Calculated properties

OH-terminated α-cristobalite SiO2(101) with 4.9 single Si-OH groups per nm², band of the bend of OH bonded to Hf and Si (one mode per cell) at the reacting site after the step Ge-O-H* + HfCl4 → Ge-O-HfCl3* + HCl (earlier: GeCl4 binds at O-H and loses Cl as HCl, then H2O replaces the grafted group's Cl with OH, releasing HCl (three times)), 1.6 nm² surface cell | rev-vdW-DF2 (remark: not checked against measurements; the product may have lower forms) | out-of-plane IR intensity per cell 80 km/mol